Calculated properties

Formula & Space group & Theory & Heat of formation [eV atom⁻¹] \\
\hline
Hf$_2$Zr$_3$Ir$_3$ & P6$_3$/mcm, hexagonal & GGA-PBEsol & -0.75 \\